Computed values

At the GGA-PBE level, the O_B defect (site 6 of 8) in B8MoW3 (space group P3m1) (12.5% O-doped) shows a lattice parameter along the a axis of 3.019 angstrom and an average bond length at the dopant site (3 nearest neighbors) of 2.091 angstrom.
At the GGA-PBEsol level, Cd2MgS4Zn (space group P3m1) shows a lattice parameter along the a axis of 4.002 angstrom and a lattice parameter c of 13.15 angstrom.